With r²SCAN, we obtain for a freestanding 0.78 nm (111) film of RuAl [Pm$\bar{3}$m, cubic] (9 atomic planes, Al termination on each side, ordered N adsorption on the top surface at 6.5 atoms nm⁻²) (remark: not checked against measurements; the adsorbed layer is unstable against desorbing as molecules) an energy of adsorption per nitrogen atom from 1/2 N$_{2}$, negative when bound, neglecting zero-point vibrations of 0.07 eV.